Q: What does HSE06 hybrid DFT give for Sr2Sc2InGa (Imma, No. 74)?
A: The E_f is -0.42 eV/atom.

Task: estimate the r2SCAN meta-GGA result for Ca2BN2I (R-3m).
Answer: E_f -1.55 eV/atom

Task: estimate the DFT (PBEsol) result for Ba3La4Se9 (R3, No. 146).
Answer: Hill shear modulus 14.98 GPa, Young's modulus (Voigt–Reuss–Hill average) 40.32 GPa, C11 60.94 GPa, C12 38.44 GPa and C13 29.69 GPa

Q: What does AM05 give for CoAl2 (P-62m, No. 189)?
A: The near-Fermi-level density of states (DOS, window half-width ≈ 0.2 eV) is 0.381 states/eV per atom.